DFT results

Compound & Space group & Method & Result \\
\hline
YRhBC & P4/nmm & PET-OMat-S (machine-learned potential) & stiffness matrix element C44 41.15 GPa; Poisson's ratio from the Hill-averaged bulk and shear moduli 0.332; polycrystalline longitudinal elastic wave velocity v$_l$ 6.086 km/s; isotropic aggregate V$_S$ 3.050 km/s; elastic Debye temperature θ$_D$ 429.0 K \\
Pd5Pb & R32 & PET-OMat-S (machine-learned potential) & stiffness matrix element C44 24.82 GPa; Poisson's ratio from the Hill-averaged bulk and shear moduli 0.399; polycrystalline longitudinal elastic wave velocity v$_l$ 3.772 km/s; isotropic aggregate V$_S$ 1.546 km/s; elastic Debye temperature θ$_D$ 204.0 K \\
Al$_5$NP$_3$As & R3m & MACE-MPA-0 (machine-learned potential) & stiffness matrix element C44 35.74 GPa; Poisson's ratio from the Hill-averaged bulk and shear moduli 0.348; hardness (Vickers, empirical estimate) 4.930 GPa; polycrystalline longitudinal elastic wave velocity v$_l$ 7.135 km/s; isotropic aggregate V$_S$ 3.441 km/s; elastic Debye temperature θ$_D$ 431.0 K \\
Ge$_2$Sn$_3$ & R3m & PET-MAD-S 1.6 (machine-learned potential) & stiffness matrix element C44 19.11 GPa; Poisson's ratio from the Hill-averaged bulk and shear moduli 0.306; hardness (Vickers, empirical estimate) 3.184 GPa; polycrystalline longitudinal elastic wave velocity v$_l$ 3.709 km/s; isotropic aggregate V$_S$ 1.962 km/s; elastic Debye temperature θ$_D$ 209.2 K \\
InNiSn & F-43m & r2SCAN meta-GGA & stiffness matrix element C44 42.15 GPa; Poisson's ratio from the Hill-averaged bulk and shear moduli 0.298; polycrystalline longitudinal elastic wave velocity v$_l$ 4.349 km/s; isotropic aggregate V$_S$ 2.331 km/s; elastic Debye temperature θ$_D$ 287.5 K \\
Ga$_7$P$_3$Bi$_2$Sb$_2$ & R3m & PET-OMat-S (machine-learned potential) & stiffness matrix element C44 24.61 GPa; Poisson's ratio from the Hill-averaged bulk and shear moduli 0.270; polycrystalline longitudinal elastic wave velocity v$_l$ 3.932 km/s; isotropic aggregate V$_S$ 2.209 km/s; elastic Debye temperature θ$_D$ 244.2 K \\
Cs2FCl & R-3m & SevenNet-0 (machine-learned potential) & stiffness matrix element C44 8.32 GPa; Poisson's ratio from the Hill-averaged bulk and shear moduli 0.320; polycrystalline longitudinal elastic wave velocity v$_l$ 2.635 km/s; isotropic aggregate V$_S$ 1.357 km/s; elastic Debye temperature θ$_D$ 137.6 K \\
Ag2InGaO4 & P-3m1 & MACE-MPA-0+D3(BJ) (machine-learned potential) & stiffness matrix element C44 17.04 GPa; Poisson's ratio from the Hill-averaged bulk and shear moduli 0.354 \\